First-principles data

ordered Cd0.5Zn0.5Te (P3m1) by r2SCAN+rVV10 => shear modulus G 17.4 GPa, Young's modulus 46.4 GPa, Poisson's ratio σ 0.33, density 5.74 g/cc, hydrostatic bulk modulus 45.7 GPa, universal elastic anisotropy (AU) 0.31
Cs3NaNp3S8 (R-3m) by r2SCAN+rVV10 => heat of formation -1.74 eV per atom
Ga9ScZr2 (P4/mmm) by r2SCAN => avg. Bader vol. (Sc) 11.2 Å3, avg. Bader vol. (Zr) 14.9 Å3, avg. Bader vol. (Ga) 18.1 Å3
Ca2LaAlN (P4/mmm) by r2SCAN => relative change in magnetic moment per unit volumetric strain, (dM/M)/(dV/V) -1.30, hydrostatic bulk modulus 57.6 GPa
Ba3CoNb2O9 (P-3m1) by r2SCAN+U => magnitude of e²qQ/h at the Nb site 6.13 MHz, position of the highest-frequency peak in the niobium NQR spectrum 1.02 MHz
TiY (Pbcm) by r2SCAN => avg. Bader vol. (Y) 24.2 Å3, avg. Bader vol. (Ti) 27.2 Å3
AlPSr (Pnma) by r2SCAN => Re(ε) at 633 nm 14, Im(ε) at 633 nm 8.0
GePtZn (P4/nmm) by r2SCAN => width of the hyperbolic frequency range 0.00 eV, average imaginary part of the interband relative permittivity (800–2500 nm) 43
Na3Sr2PaS6 (C2/m) by r2SCAN+rVV10 shifted to the HSE06 gap => threshold energy for direct absorption of 1 per micrometer 3.50 eV, calculated absorption onset relative to the band gap 0.14 eV, threshold energy for direct absorption of 10 per micrometer 3.74 eV, coefficient of direct absorption for 589 nm light 0.00 per μm, η_max of an ideal 0.5 μm thick solar cell (direct transitions only) 1.2 %
Cr3NiO24S6 (R3) by r2SCAN+U => V/N 12.4 Å^3/atom
CoPSc2 (Amm2) by r2SCAN => N(EF) 0.44 per eV per atom
Hf2In3Pd4 (P-3m1) by r2SCAN => N_5d(EF) of Hf in states/(eV·Hf atom) 0.97, N_4d(EF) of Pd in states/(eV·Pd atom) 0.27, N_5s(EF) of In in states/(eV·In atom) 0.054, N_5p(EF) of In in states/(eV·In atom) 0.29